formula	symmetry	case	theory	remark	result
BiSn2SbSeS4	No. 8	-	r2SCAN	-	ΔHf -0.34 eV per atom
Bi2PdLa	-	(101)-oriented film, thickness ≈ 8 Å, indices referred to the ordered cell, Sb substituted for the outermost Bi	HSE06	-	computed E_gap 0.00 eV
Mo2WNbTe8	No. 6	Se_Te defect (site 7 of 8), 1 in every 32 substituted	PET-OMat-S (machine-learned potential)	doubtful: it includes the strain energy of another functional's geometry	substitutional energy -0.37 eV
ZnPd4Ba2As3	No. 115	neutral Zn_As defect (4-fold site), 30-atom host supercell	r2SCAN	-	mean outward displacement of first-shell atoms from the defect site 0.065 angstrom; largest displacement of a host atom 0.096 angstrom
SbTeBr	No. 156	-	HSE06+D3	-	Hill shear modulus 11.70 GPa; Hill-averaged Young's modulus 29.10 GPa; elastic tensor component C11 56.75 GPa; elastic tensor component C12 14.72 GPa; elastic tensor component C13 8.36 GPa; elastic tensor component C33 19.20 GPa
LaBaSb	No. 139	-	SCAN+rVV10	-	mean density of states in a window of roughly ±0.4 eV centred on EF 1.043 states/eV per atom
RuLa5Te4	No. 87	-	vdW-DF3-opt2	doubtful: it includes the strain energy of another functional's geometry	ΔHf -1.29 eV per atom
SnCs2Cl4I2	No. 139	-	M06-SX	-	mh* (harmonic average over directions) 1.257 m_0
ordered MoS1.2Se0.8	No. 8	-	r2SCAN+D3(BJ)-ATM	doubtful	effective mass of electrons 0.67 m_0
Pb2SrTe3 (10-10) surface	No. 164	film thickness 11.9 Å	SOGGA	-	ionization potential (IP) 4.59 eV
Al4Fe3	No. 12	Au_Fe defect (next to 8 Al and 4 Fe), 11.1% Au substitution	PBEsol+DMFT	-	largest local d moment surviving at long times in the paramagnet 1.084 μ_B; largest instantaneous d-shell magnetic moment 1.922 μ_B
paramontroseite VO2	-	-	PBEsol+DMFT	-	largest local d moment surviving at long times in the paramagnet 0.696 μ_B; largest instantaneous d-shell magnetic moment 1.586 μ_B
Sn3NbS8	No. 12	atomically thin sheet, 1 layer thick	HSE06+D3(BJ)	doubtful: it includes the strain energy of another functional's geometry	ΔHf -0.59 eV per atom
MgLa3AlS7	P63	Br substituting for S (site 3 of 3), 1 in 14	PBEsol	-	computed widest band gap in the vicinity of the Fermi level 2.093 eV; computed E_gap (HOMO-LUMO) 0.000 eV
Hg2MgTe3 (1 0 0) surface	No. 36	film thickness 6.9 Å	PBEsol	-	surface energy 0.16 J/m²
ZrF4	No. 68	-	r2SCAN+D3(BJ)	doubtful	effective mass of electrons 3.48 m_0
SnAu4Mg2	No. 12	neutral Mg_Sn defect, 42-atom host supercell, chemical potentials taken from the elemental phases	r2SCAN+SOC	doubtful: it includes the strain energy of another functional's geometry	ΔEf -1.35 eV
CoAg2Ba2O2Se2 (1 0 0) surface	No. 139	film thickness 6.0 Å	LDA	-	mean density of states in a window of roughly ±0.2 eV centred on EF 0.439 states/eV per atom; spin polarization ratio near the Fermi energy -59.60 %; maximum local spin moment 1.917 μ_B
Hf3TiAl8	R3m	Nb substituting for Ti, 1 in 4	optB88-vdW	doubtful: it includes the strain energy of another functional's geometry	substitutional energy 0.21 eV
β-TiBa2O4	-	Lu_Ti defect, 1 in every 4 substituted	r2SCAN+D3(BJ)-ATM	-	total spin magnetic moment of the cell 1 μ_B; maximum local spin moment 0.523 μ_B
CrV4 (10-11) surface	No. 166	film thickness 13.8 Å	LDA	-	mean density of states in a window of roughly ±0.2 eV centred on EF 1.310 states/eV per atom
AcCoOsO6	P312	neutral O vacancy, 27-atom cell	r2SCAN+rVV10	doubtful: the run may have ended in a false, metastable or unconverged electronic or spin state	spin polarization ratio near the Fermi energy 67.71 %; total spin magnetic moment of the cell 7.998 μ_B
BaInGe	P3m1	-	HSE06	-	mean density of states in a window of roughly ±0.2 eV centred on EF 0.350 states/eV per atom; mean magnitude of the group velocity on the Fermi surface 6.891 10⁵ m/s
SrCuCo2F8	Cmmm	(010) surface, 7.2 Å film	PBEsol+SOC	-	maximum local spin moment 2.774 μ_B; largest orbital moment magnitude on any atom 0.218 μ_B